{"formula": "clean Cu(111)", "case": "surface Cu atom (bonded to 9 Cu, and to Si of the adsorbate; level with the adsorbate-free surface's top heavy atom; one of 2 alike) beside reacted SiMe2Cl2 (split into C2H6ClSi (on Cu) and Cl (on Cu)), surface concentration Γ = 1.14 nm⁻²", "xc": "r2SCAN+rVV10", "remark": "other products may be lower", "lower end of the Cu–Cu bond-length range [Å]": 2.47, "longest Cu–Cu bond [Å]": 2.54, "interatomic distance of the Cu-Si bond (substrate to adsorbate) [Å]": 2.50}